Simulation summary

According to r2SCAN, Y2ScIn2 [P4/mbm] has a DOS near E_F (about ±0.2 eV) of 0.782 states/eV per atom. According to PET-OMAD-S (machine-learned potential), Hf3RuCu2 [P4/mmm] has a single-crystal elastic constant C44 of 59.96 GPa, a Voigt-Reuss-Hill Poisson ratio ν_VRH of 0.327, an aggregate compressional wave velocity V_P of 4.104 km s⁻¹, a speed of sound (shear waves, polycrystal) of 2.079 km s⁻¹ and a Debye characteristic temperature from elastic data of 272.7 K. At the HSE12s level, an atomically thin sheet of Cu2MoSe4 [I-42m] (4-layer slab) shows a calculated smallest direct gap of 1.916 eV. At the PBEsol level, IrIn2O6(001) surface [Pnnm] (slab thickness = 13.1 Å) shows a specific surface energy of 1.33 J/m2. According to r2SCAN, a cadmium-for-magnesium substitution in BaMgPdZn [R3m] (1 out of 8) has a substitution energy E_sub of -0.04 eV. According to HSEsol, Cs2ThCl6(111) surface [Fm-3m] (slab thickness = 12.3 Å) has a calculated smallest direct gap of 6.572 eV. According to HSE03+SOC, neutral antisite antimony on the indium sublattice (next to 4 Sb) in In3Al4As4Sb3 [P1] (supercell size: 42 atoms) (remark: doubtful: the k-points may have missed a band edge, or a crossing of bands) has a calculated width of the largest electronic gap close to E_F of 0.293 eV and a calculated gap between the highest occupied and lowest unoccupied levels of 0.293 eV. According to PBEsol+D3(BJ), Mg substituting for Li (site 1 of 2) in NaLi2InF6 [R3] (1 in 8) (remark: doubtful: it includes the strain energy of another functional's geometry) has a substitution energy E_sub of -0.10 eV.